{"formula": "IrCo2Al4", "sg": "R-3m", "case": "(0001) surface, 12.9 Å film", "xc": "HSE12s", "calculated energy gap [eV]": 0.00}
{"formula": "ZnCd2Hg4STe6", "sg": "Cm", "xc": "HSEsol", "calculated energy gap [eV]": 0.49}
{"formula": "NbVS6", "sg": "P-1", "xc": "HSE06+D3(BJ)", "calculated energy gap [eV]": 1.11}
{"formula": "pyrite-type GeN2", "sg": "Pa-3", "xc": "DFT-HSE06", "calculated energy gap [eV]": 4.04}
{"formula": "Na4GaI5", "sg": "C2/m", "xc": "HISS", "calculated energy gap [eV]": 4.12}
{"formula": "MgHg4STe4", "sg": "Imm2", "case": "(100) face, t_film = 9.1 Å", "xc": "optB86b-vdW", "calculated energy gap [eV]": 0.45}
{"formula": "K2LiInAs2", "sg": "Cmce", "case": "(110) face, t_film = 9.9 Å", "xc": "DFT-HSE06", "calculated energy gap [eV]": 1.36}
{"formula": "Ti12AlCd3P2", "sg": "P-6", "xc": "DFT-r2SCAN", "calculated energy gap [eV]": 0.00}
{"formula": "Sc2TeSe", "sg": "R-3m", "case": "(11-20) surface, 13.8 Å film", "xc": "DFT-HSE06", "calculated energy gap [eV]": 0.00}
{"formula": "BaCaCdPAs", "sg": "Cmc21", "xc": "DFT-HSE06", "calculated energy gap [eV]": 1.52}
{"formula": "MgHg2Se3", "sg": "Imm2", "xc": "DFT-r2SCAN", "calculated energy gap [eV]": 0.49}
{"formula": "CoPt", "sg": "P4/nmm", "case": "(001) face, t_film = 14.4 Å", "xc": "DFT-HSE06", "calculated energy gap [eV]": 0.00, "lab value": "bulk CoPt (phase not stated): band gap = 0 eV (metallic, no gap)"}
{"formula": "CsRbOsO4", "sg": "I-4", "case": "(100) face, t_film = 16.6 Å", "xc": "DFT-HSE06", "calculated energy gap [eV]": 2.29}
{"formula": "Mn2CoSn", "sg": "F-43m", "case": "(110) face, t_film = 6.3 Å", "xc": "DFT-HSE06", "calculated energy gap [eV]": 0.00}
{"formula": "Hf5CN4", "sg": "C2/m", "case": "(110) surface, 9.1 Å film", "xc": "DFT-HSE06", "calculated energy gap [eV]": 0.00}
{"formula": "BaSrAg2Sb2Se6", "sg": "Pm", "xc": "DFT-HSE06", "calculated energy gap [eV]": 1.20}
{"formula": "BeCdHgTe3", "sg": "Cm", "case": "(010) face, t_film = 4.3 Å", "xc": "DFT-HSE06", "calculated energy gap [eV]": 2.64}
{"formula": "HfIn2", "case": "(010) film, about 14 Å thick", "xc": "optB86b-vdW", "calculated energy gap [eV]": 0.00}
{"formula": "CsSnBi", "sg": "P63mc", "case": "(11-20) face, t_film = 9.2 Å", "xc": "vdW-DF3-opt1", "calculated energy gap [eV]": 0.39}
{"formula": "Sc2TiB6", "sg": "P6/mmm", "xc": "r2SCAN+D3(BJ)-ATM", "calculated energy gap [eV]": 0.00}
{"formula": "MgSc2Br6", "sg": "C2/m", "case": "two-dimensional structure, thickness 1 layer", "xc": "HSE06+D3(BJ)", "calculated energy gap [eV]": 0.00}
{"formula": "La2AuCu", "case": "slab cut parallel to the (110) plane, film thickness ~8 Å, plane indexed on the ordered lattice", "xc": "N12-SX", "calculated energy gap [eV]": 0.00}
{"formula": "Ca5Pt2", "sg": "C2/c", "case": "(001) face, t_film = 11.2 Å", "xc": "DFT-r2SCAN", "calculated energy gap [eV]": 0.00}
{"formula": "Cu2Ag2TiTe4", "sg": "C2", "xc": "DFT-HSE06", "calculated energy gap [eV]": 1.58}
{"formula": "CuAl2AsSe2", "sg": "I-4m2", "case": "(100) face, t_film = 5.9 Å", "xc": "DFT-PBEsol", "calculated energy gap [eV]": 0.00}
{"formula": "VPdAu", "sg": "I4mm", "case": "(110) face, t_film = 9.7 Å", "xc": "DFT-HSE06", "calculated energy gap [eV]": 0.00}
{"formula": "Ba4SrAu5", "sg": "P4/mmm", "case": "(110) face, t_film = 11.0 Å", "xc": "DFT-HSE06", "calculated energy gap [eV]": 0.00}
{"formula": "Y2ScRh3", "case": "(010) film, about 14 Å thick ({110} on the underlying cubic axes), with Ir for the outermost Rh", "xc": "DFT-HSE06", "calculated energy gap [eV]": 0.00}
{"formula": "La5YSb6", "sg": "C2/m", "xc": "DFT-PBEsol", "calculated energy gap [eV]": 0.00}
{"formula": "Ni2Si", "sg": "Pmmn", "case": "(010) face, t_film = 5.6 Å", "xc": "MGGAC", "calculated energy gap [eV]": 0.00, "lab value": "bulk Ni2Si (Pnma): band gap = 0 eV (metallic, no gap)"}
{"formula": "CaAu2GaAl", "case": "slab cut parallel to the (100) plane, film thickness ~8 Å", "xc": "HSEsol+SOC", "calculated energy gap [eV]": 0.00}
{"formula": "TaNb2Mn3", "sg": "P4/mmm", "case": "(110) face, t_film = 4.3 Å", "xc": "DFT-HSE06", "calculated energy gap [eV]": 0.00}